Simulation summary

crystal & space group & system & functional & remark & result \\
\hline
NiGaS2Cl2 & - & sheet & r2SCAN meta-GGA & doubtful & work function 5.86 eV \\
monoclinic TiTa$_{2}$Al$_{9}$ & C2/m & - & DFT (PBEsol) & - & volume 15.6 Å³/atom \\
monoclinic W$_{2}$MoS$_{4}$Se$_{2}$ & Cm & 2D sheet, 1L & PBE+D3(BJ) & doubtful & ionization energy 5.79 eV \\
hexagonal WN & P6$_{3}$/mmc & neutral hydrogen interstitial, simulation box of 36 atoms & DFT (PBEsol) & - & density of states within about 0.4 eV of the Fermi level 0.399 states/eV per atom \\
W$_{3}$Se$_{5}$S & - & 2D sheet & r2SCAN meta-GGA & doubtful: it includes the strain energy of another functional's geometry & energy of formation -0.63 eV/atom \\
orthorhombic BiSbTe$_{3}$(100) surface & Immm & 9.1 Å thick film & DFT (PBE) & - & surface energy 0.13 J/m2 \\
ZnSiAs2 & I212121 & neutral Zn-on-Si antisite, under -1% of biaxial strain in the (100) plane (on the ordered crystal's own axes), 32-atom cell & DFT (PBEsol) & - & mean outward shift of the defect site's first shell of neighbours 0.046 Å; largest shift of a host atom 0.105 Å \\
rhombohedral BiFeO$_{3}$ & R3c & manganese substitutional on iron, 1 of 6 replaced & DFT (PBE) & doubtful: it includes the strain energy of another functional's geometry & substitution energy -0.94 eV \\
hexagonal Cs$_{3}$HBr$_{2}$(11-20) surface & P-6m2 & 7.3 Å thick film & PBE+D3 & - & ionization energy 3.09 eV \\
Sn5Si9 & Cm & - & DFT-LDA & - & density of states within about 0.4 eV of the Fermi level 0.075 states/eV per atom \\
monoclinic Pb$_{3}$Sn$_{2}$S$_{5}$ & C2/m & neutral missing lead atom (site 2 of 2), 30-atom cell, chemical potentials of the pure elements & DFT (PBEsol) & doubtful & defect formation energy 1.09 eV \\
monoclinic Al$_{2}$Ga$_{2}$P$_{2}$AsSb(010) surface & Cm & 6.0 Å thick film & HSE06@PBE & doubtful: the step to a band edge, which was taken from another method's bands, may not hold here & ionization energy 5.54 eV \\